Computed values

Q: What does r2SCAN meta-GGA give for monoclinic W2IrRuO10 in Cm (remark: doubtful: it includes the strain energy of another functional's geometry)?
A: The mixing enthalpy with respect to Amm2 IrWO5 and Amm2 RuWO5 is -13.84 meV per atom.

Task: estimate the r2SCAN meta-GGA result for a neutral Ru vacancy (site 7 of 8) in Ru11Rh in Amm2 (36-atom cell).
Answer: mean outward relaxation of the nearest neighbours around the defect -0.003 Å and max. displacement of host atoms 0.037 Å

Q: What does DFT (PBE) give for the rhombohedral ordered PbSe0.5Te0.5 (11-20) surface in R-3m (thickness t = 6.7 Å)?
A: The work function φ is 4.4 eV.

Task: estimate the DFT (PBEsol) result for the (010) surface of InSn in C2/m (5.1 Å film).
Answer: surface energy per unit area 0.5 J/m^2

Task: estimate the DFT (PBE) result for neutral interstitial F (F_{i}) in orthorhombic ordered Ge0.5Si0.5O2 in Cmmm (relative to the pure elements, supercell of 24 atoms) (remark: doubtful: it includes the strain energy of another functional's geometry).
Answer: E_f 4.2 eV

Task: estimate the DFT (PBEsol) result for monoclinic MoNbW2Ge2Si6 in Pm.
Answer: ΔHf -0.4 eV per atom

Q: What does DFT (PBEsol) give for N substituting for O (site 5 of 8) in HfTi3O8 in Pm (1 in 16)?
A: The net magnetic moment of the simulation cell (spin only) is 0.999 μ_B and the max. atomic spin moment ms is 0.448 μ_B.

Task: estimate the DFT (PBE) result for the diamond-cubic germanium (001) surface in Fd-3m (H-terminated 18.7 Å slab).
Answer: centre-to-centre vertical distance between the film's highest and lowest atoms other than hydrogen 17.11 Å and smallest separation between two non-hydrogen atoms 2.469 Å

Task: estimate the PET-OMAD-S+D3(BJ) (machine-learned potential) result for Zn on the Ga site (Zn_{Ga}) in trigonal In2GaP2As in P3m1 (1 of 4 replaced).
Answer: substitution energy 0.7 eV

Q: What does DFT (PBEsol) give for Ti on the vanadium site (Ti_{V}) in orthorhombic WVN2 in Pmm2 (1 of 8 replaced)?
A: The cell length a is 2.744 Å, the b-axis lattice constant is 2.805 Å, the lattice constant c is 4.832 Å, the mean dopant-site bond length (CN = 6) is 2.122 Å and the relative change in mean atomic volume is 0.567 %.

Task: estimate the DFT-LDA result for a sheet of BiSbS3 in R3m (1 layer).
Answer: ΔHf -0.4 eV per atom

Task: estimate the PET-MAD-S 1.6 (machine-learned potential) result for Si3CGe2 in P3m1.
Answer: ΔHf 0.3 eV per atom